| compound | symmetry | system | functional | remark | result |
|---|---|---|---|---|---|
| Mg4CdZnTi2 | #123 | superlattice period 1 + 1 | PBEsol | not the ground state; doubtful | density ρ 4.163 g/cm^3; average nearest-neighbour interatomic distance 2.925 angstrom; unit cell dimension a 4.137 angstrom; lattice parameter c 8.641 angstrom; mean separation ⟨d⟩ between zinc and its 12 closest neighbors 2.942 angstrom; mean separation ⟨d⟩ between cadmium and its 12 closest neighbors 2.996 angstrom |
| ZrTiS4 | P2/m | - | rev-vdW-DF2 | doubtful: the gap is so narrow that the bands may be crossed or inverted | calculated energy band gap 0.14 eV |